We ran HSE06 on Ca3PbS4 (Cmmm) and found that its computed Eg (direct) is 3.30 eV and its computed energy gap including spin-orbit interaction is 2.92 eV.
When Ba₂CaMoO₆ (I4/m) is calculated with G0W0@r²SCAN (with r²SCAN's spin-orbit coupling added), the computed G0W0+SOC direct band gap is 3.95 eV and the computed ΔEg (direct minus fundamental, SOC-corrected G0W0) is 0.02 eV.
When Li₃Sb(OH)₆Cl₂ (R3̄m) is calculated with r2SCAN, the total magnetic moment per atom is 0.0 Bohr magnetons per atom.
We ran r2SCAN on Y₃O₂ (P6₃/mmc) and found that its surface energy for the energetically favored orientation and termination is 0.69 J/m^2 and its work function of the most stable termination of the lowest-energy surface is 2.16 eV.
When La₃InO₆ (R3̄) is calculated with HSEsol, the computed bandgap energy is 5.0 eV.
We ran r²SCAN+rVV10 on ZnSbO₃F (Cm) and found that its shear modulus is 71 GPa and its Young's modulus is 188 GPa.
We ran r2SCAN on CsEuF4 (Pnma) (remark: the magnetic order is undecided) and found that its highest magnetic moment on any atom is 5.88 μB, its spontaneous magnetization is 0.69 T and its E(lowest non-FM order) − E(FM) is 0.0 meV per magnetic atom.
We ran r2SCAN on the (101) surface of Sc₅O₇ (C2/m) and found that its E_vac − EF is 2.7 eV.
When CaGdLuO₄ (Pnma) is calculated with r2SCAN, the enthalpy of formation is -3.6 eV/atom.
We ran r2SCAN on LiTi13Al26 (Pmmm) and found that its enthalpy of formation is -0.4 eV/atom.
When Cu₃PO₄ (P3̄m1) is calculated with HSE06, the computed bandgap energy is 2.0 eV.
When TlMg₂AlTe₄ (I4̄2m) is calculated with r²SCAN+rVV10, the V/N is 32 Å3/atom.